Calculated properties

When Cs2 F6 N1 Na1 (Fm-3m) (external pressure of 9 GPa) is calculated with DFT (r2SCAN), the CBM effective mass is 1.54 m_0.
We ran DFT (LDA) on TiSe2 (R-3m) and found that its electronic DOS in a window of about ±0.2 eV centered on the Fermi energy is 0.329 states/eV per atom, its average Fermi velocity is 4.506 10⁵ m/s, its Hill-averaged shear modulus GH is 14.14 GPa, its Young's modulus (Voigt–Reuss–Hill average) is 38.32 GPa, its C11 is 119.5 GPa and its C12 is 28.27 GPa.
When C2 N1 O1 Zr4 (P-1) is calculated with DFT-PBEsol, the computed energy band gap is 0.00 eV.
When Al3 Co4 Ti2 (P-3m1) is calculated with DFT (r2SCAN), the average volume per atom is 12.8 Å^3/atom.
We ran PET-OMat-S (machine-learned potential) on Al2 N1 P1 (Cm) and found that its Hill-averaged shear modulus GH is 66.08 GPa, its Young's modulus (Voigt–Reuss–Hill average) is 167.3 GPa, its Hill-averaged Poisson ratio is 0.266, its HV (empirical estimate) is 9.979 GPa, its longitudinal sound velocity vl (polycrystalline) is 8.702 km/s and its polycrystalline shear wave velocity is 4.916 km/s.
When Rh3Ni3Ru2Al8 (P4/mmm) (+1% biaxial strain in the (001) plane) is calculated with DFT (r2SCAN), the lattice strain perpendicular to the (001) planes is -0.799 %.
When body-centered cubic Al is calculated with HSEsol, the electronic DOS in a window of about ±0.2 eV centered on the Fermi energy is 0.357 states/eV per atom and the average Fermi velocity is 18.49 10⁵ m/s.
We ran DFT-PBEsol on CaCu4Sb12 (Im-3) and found that its enthalpy of formation is -0.06 eV/atom.
We ran DFT (r2SCAN) on Pt1 Rh2 Sr2 (Immm) and found that its mass per unit volume is 8.482 g/cc, its mean nearest-neighbour (NN) spacing is 2.795 Å, its a is 4.669 Å, its unit-cell parameter b is 5.139 Å, its lattice parameter c is 9.402 Å and its ⟨d⟩ from the Pt site to its 4 NNs is 2.680 Å.
When Mg1 Se4 Tl2 (P-42m) is calculated with hybrid DFT (HSE06), the mass per unit volume is 5.967 g/cc, the mean nearest-neighbour (NN) spacing is 2.611 Å, the a is 5.938 Å, the lattice parameter c is 5.912 Å and the ⟨d⟩ from the Tl site to its 4 NNs is 2.666 Å.
We ran sX-LDA on S5 Se1 Sn3 (R3) and found that its computed energy band gap is 1.68 eV.
When Hf5RhIr4 (P4/mmm) is calculated with DFT (r2SCAN), the mass per unit volume is 17.07 g/cc, the mean nearest-neighbour (NN) spacing is 2.826 Å, the a is 3.088 Å, the lattice parameter c is 18.00 Å and the ⟨d⟩ from the Ir site to its 8 NNs is 2.833 Å.